Calculated properties

At the r2SCAN+rVV10 level, CaLa2Te4 [I-42d] shows a hole mass (in the ab plane) of 0.54 m_e and a hole mass (along c) of 2.5 m_e.

According to r2SCAN+rVV10, Ge7F16 [Cc] has a hole mass (at 2° from c) of 3.2 m_e and a hole mass (at 2° from the normal to the bc plane) of 25 m_e.

At the r2SCAN+U level, Co₃(BO₃)₂ (cobalt orthoborate) [P2₁2₁2] shows a hole mass (along a) of 14 m_e, a hole mass (along c) of 26 m_e and a hole mass (along b) of 27 m_e.

At the DFT-r2SCAN level, Na₃DyY₂S₆ [C2/m] shows a hole mass (along b) of 0.88 m_e, a hole mass (along a) of 0.88 m_e and a hole mass (normal to the ab plane) of 2.2 m_e.